Task: estimate the PBEsol ΔSCF on r2SCAN+rVV10 geometries result for a surface Si atom (bonded to 3 N, and to N of the adsorbate; 0.2 Å below the adsorbate-free surface's top heavy atom; Si-N 1.73 to 1.76 Å, Si-adsorbate N 1.85 Å) beside intact adsorbed Ta(NMe2)5 on bare β-Si3N4(0001) (coverage 0.67 per nm²) (remark: its lab check passed, but had no case like this; the surface is metastable, as it has a lower form; at best metastable, as a reacted form is lower).
Answer: BE(Si 2p3/2) relative to E_vac of the surface prior to adsorption (single-line experimental calibration) 107.29 eV and Si 2p3/2 core-level shift with respect to the substrate line 0.56 eV